Simulation summary

DFT (r2SCAN) run on TaW3 (space group Fm-3m, #225), bromine interstitial defect finished: change in cell volume induced by one extra bromine atom = 27.2 Å³, net spin moment change of the simulation cell after inserting one bromine atom = 0.00 Bohr magnetons
DFT (r2SCAN) run on Ti8GaC4 (space group I4/m, #87), bromine interstitial defect finished: change in cell volume induced by one extra bromine atom = 24.7 Å³, net spin moment change of the simulation cell after inserting one bromine atom = 0.00 Bohr magnetons